Calculations on the neutral Se vacancy (VSe) (site 1 of 6) in trigonal Ga3AlTeSe3 in P3m1, trigonal (64-atom cell, μ_i = μ_i(pure element)) with r2SCAN+D4 (remark: doubtful: it includes the strain energy of another functional's geometry) yield a defect formation energy of 2.80 eV.
With MS1, we obtain for a neutral H interstitial in CsKSiH6 in F-43m (72-atom cell) a net spin magnetisation per cell of 1 μB and a maximum local spin moment of 0.105 μB.
With N12, we obtain for a free-standing 2D crystal of WOF3 a density of states within about 0.4 eV of the Fermi energy of 0.584 states/eV per atom.
Calculations on trigonal Sm2O2S in P-3m1, trigonal with PBEsol+U+SOC yield a net magnetic moment μ of 1.98 μB/atom.